First-principles data

At the r²SCAN level, a neutral La-on-Ca antisite (LaCa) in trigonal LaCa2Se3 (space group P-3m1) (supercell of 24 atoms) shows a density of states within about 0.4 eV of the Fermi level of 0.294 states/eV per atom.
At the HSE12 level, La-site Sr (SrLa) in orthorhombic Pt3RhLa2Si4 (space group C222) (substituted fraction x = 1/6) shows a density of states within about 0.4 eV of the Fermi level of 0.355 states/eV per atom.
According to r²SCAN, a neutral vacant Si site (VSi) (site 2 of 3) in orthorhombic LaSrSi3 (space group Cmcm) (supercell of 30 atoms) has a density of states within about 0.4 eV of the Fermi level of 0.443 states/eV per atom.
At the optB88-vdW level, ZrNbMoIr (space group F-43m) shows a density of states within about 0.4 eV of the Fermi level of 0.520 states/eV per atom.
At the GGA-PBEsol level, rhombohedral Pt3Te2Se (space group R32) shows a density of states within about 0.4 eV of the Fermi level of 0.549 states/eV per atom.
At the HSE level, a neutral Se vacancy (site 1 of 4) in a sheet of Hf3TaSe8 (36-atom cell) shows a density of states within about 0.4 eV of the Fermi level of 0.199 states/eV per atom.
At the GGA-PBEsol level, a neutral vacant Sb site (VSb) in rhombohedral Y2SbTe (space group R-3m) (supercell of 28 atoms) shows a density of states within about 0.4 eV of the Fermi level of 0.456 states/eV per atom.
At the GGA-PBEsol level, S-site N (NS) (next to 4 Sc and 2 Sn) in tetragonal SnSc2S4 (space group P4/mmm) (12.5% N doping) shows a density of states within about 0.4 eV of the Fermi level of 0.268 states/eV per atom.
According to mBEEF, monoclinic Ru3FeY2As2P2 (space group C2) has a density of states within about 0.4 eV of the Fermi level of 0.359 states/eV per atom.
At the HISS level, Re3CdGe2 (space group P6/mmm) shows a density of states within about 0.4 eV of the Fermi level of 0.405 states/eV per atom.
At the MGGAC level, cubic PbY3C (space group Pm-3m) shows a density of states within about 0.4 eV of the Fermi level of 0.431 states/eV per atom.
At the GGA-PBEsol level, a neutral W-on-Ni antisite (WNi) in orthorhombic NiRuMoW (space group Pmmm) (supercell of 32 atoms) shows a density of states within about 0.4 eV of the Fermi level of 0.720 states/eV per atom.
According to r²SCAN, a neutral P interstitial in Ti4P3 (space group I-43d) (28-atom cell) has a density of states within about 0.4 eV of the Fermi level of 0.625 states/eV per atom.
At the r2SCAN+rVV10 level, a neutral Mn-on-Mg antisite in MgMnPd6 (space group I4mm) (32-atom cell) shows a density of states within about 0.4 eV of the Fermi level of 0.712 states/eV per atom, a spin polarisation near the Fermi level of -9.97 %, a net spin moment of the cell of 26.02 μB and a largest spin moment on one atom of 4.309 μB.
According to HISS, Bi-site In (InBi) in tetragonal BiY2O2 (space group I4/mmm) (11.1% In doping) (remark: doubtful) has a density of states within about 0.4 eV of the Fermi level of 0.115 states/eV per atom.
At the vdW-DF2 level, Al-site Zn (ZnAl) in orthorhombic AlCoFe2 (space group Pmmm) (substituted fraction x = 1/8) shows a density of states within about 0.4 eV of the Fermi level of 0.794 states/eV per atom, a spin polarisation near the Fermi level of -22.03 %, a net spin moment of the cell of 38.83 μB and a largest spin moment on one atom of 2.428 μB.